Computed values

UNi2Al3 in P6/mmm was studied in hybrid DFT (HSE06) (remark: not the ground state; doubtful), where its volume equals 15.8 A^3/atom. Cd2Sn2ZnSe5 (cadmium tin zinc selenide) in No. 160 (at 4.5 GPa) was studied in vdW-DF2, where its mean density of states in a window of roughly ±0.2 eV centred on EF equals 0.117 states/eV per atom. Within SevenNet-0 (machine-learned potential), Ga4Al3P3Sb4 in No. 160 (+0.8% biaxial strain in the (0001) plane) is found to have an energy difference ΔE with respect to the unstrained lattice of 0.855 meV atom⁻¹ and a direction-averaged in-plane stress σip (positive for tension) of 0.655 GPa. Sc2GaAlN4 (scandium gallium aluminum nitride) in No. 82 (+1.5% uniaxial strain along [110]) was studied in DFT (r2SCAN) (remark: without LO-TO splitting), where its ω_max(Γ) equals 652 cm-1. CsAs4N3O6 in No. 191 (+3.6% shear strain between [1-100] and [11-20]) was studied in DFT (r2SCAN), where its energy difference ΔE with respect to the unstrained lattice equals 2.999 meV atom⁻¹ and its stress in shear equals 1.508 GPa. NpCl3 in P63/m (+1.5% uniaxial strain along [0001]) was studied in DFT (r2SCAN), where its maximum local spin moment equals 3.963 Bohr magnetons, its median of the energy distribution of optical transitions equals 8.588 eV, its energy difference ΔE with respect to the unstrained lattice equals 0.752 meV atom⁻¹ and its uniaxial stress σ (positive in tension) equals 0.690 GPa. Within HSE12, CaLaCu2Si4 in Amm2 is found to have a volume of 18.2 A^3/atom. the Ta-W-Mo compound TaW2Mo3 in No. 139 was studied in DFT (LDA), where its theoretical Eg equals 0.00 eV. CaCu2Se2 (calcium copper selenide) in No. 164 (on the lattice of CaCu2S2) was studied in DFT (PBEsol), where its average electron effective mass equals 0.15 m_e. Within rev-vdW-DF2, HfNb3Si2Ge2 in Pm is found to have a volume of 16.7 A^3/atom. Within r2SCAN-L, the Th-Bi compound ThBi in No. 74 (remark: doubtful: it includes the strain energy of another functional's geometry) is found to have an energy relative to the R-3m ordering of -71.05 meV atom⁻¹. NaRuO3 (sodium ruthenium oxide) in No. 11 was studied in SevenNet-0 (machine-learned potential), where its lowest zone-centre optic mode frequency (negative when imaginary) equals 65.23 cm-1. Within rev-vdW-DF2, Mo4SeTe7 in No. 156 (-1.2% biaxial strain in the (0001) plane) is found to have an energy difference ΔE with respect to the unstrained lattice of 3.746 meV atom⁻¹ and a direction-averaged in-plane stress σip (positive for tension) of -1.941 GPa. CaTiN2 (calcium titanium nitride) in No. 59 was studied in DFT (PBEsol), where its ΘD (elastic) equals 574.3 K. AlGaS2Te in No. 25 (+1.5% shear strain between [100] and [001]) was studied in TM (remark: doubtful), where its average electron effective mass equals 0.52 m_e. Within rev-vdW-DF2, Mg2CdSn3O6 (magnesium cadmium tin oxide) in No. 8 (+6.75% shear strain between [100] and [010]) is found to have a theoretical direct band gap of 1.617 eV. Within MACE-MPA-0 (machine-learned potential), Sr2In2O2S3 in No. 12 (remark: without LO-TO splitting) is found to have an ω_max(Γ) of 518 cm-1. Within GFN1-xTB (tight binding), In2GaAlP4 (indium gallium aluminum phosphide) in No. 156 is found to have a stiffness matrix element C44 of 23.97 GPa, a ν (Hill average) of 0.313, a HV (empirical estimate) of 4.526 GPa, a polycrystalline P-wave velocity of 5.311 km s⁻¹, an isotropic aggregate VS of 2.770 km s⁻¹ and a ΘD (elastic) of 320.2 K. Within r2SCAN+D3(BJ), NbSn2Te3SSe2 in No. 8 is found to have a formation energy per atom of -0.44 eV/atom. MgHg2Se3 (magnesium mercury selenide) in No. 9 was studied in TM, where its formation energy per atom equals -0.49 eV/atom. the Mn-Fe-Cd compound MnFe2Cd in No. 123 was studied in DFT (LDA) (remark: doubtful), where its compression modulus equals 159 GPa. Within DFT (LDA), GeSb4Se7 in No. 164 is found to have a volume of 24.5 A^3/atom. Within LAK, C4H6Te2 in No. 43 is found to have a theoretical direct band gap of 2.714 eV. Within DFT (r2SCAN), the Nb-In compound Nb5In11 in No. 99 is found to have a volume of 20.5 A^3/atom. MoRe2B4 in Immm was studied in SCAN+rVV10, where its mean density of states in a window of roughly ±0.2 eV centred on EF equals 0.431 states/eV per atom. Within MACE-MPA-0 (machine-learned potential), ZrCo2 in Fd-3m (remark: without LO-TO splitting) is found to have an ω_max(Γ) of 278 cm-1. Within hybrid DFT (HSE06), SrLiSb in P63/mmc is found to have a lowest zone-centre optic mode frequency (negative when imaginary) of 80.80 cm-1. the Co-Ni compound CoNi3 in No. 139 was studied in DFT (r2SCAN), where its compression modulus equals 221 GPa. Within DFT (r2SCAN), the Ba-Ir-Ga compound BaIr2Ga5 in No. 71 (on the lattice of BaNi2Ga5) is found to have a nearest-neighbor distance averaged over all atoms of 2.524 angstrom and a mean distance between the iridium site and the 7 closest atoms of 2.506 angstrom. BiIn2GaTe6 in Cm was studied in DFT (LDA), where its theoretical Eg equals 0.41 eV. the Ca-La-Au-Pb compound CaLaAu2Pb2 in No. 164 was studied in DFT (PBEsol), where its stiffness matrix element C33 equals 66.46 GPa, its stiffness matrix element C44 equals 31.60 GPa, its ν (Hill average) equals 0.280, its polycrystalline P-wave velocity equals 3.126 km s⁻¹, its isotropic aggregate VS equals 1.728 km s⁻¹ and its ΘD (elastic) equals 195.6 K. Ba3C in Cmme was studied in HISS, where its volume equals 43.6 A^3/atom.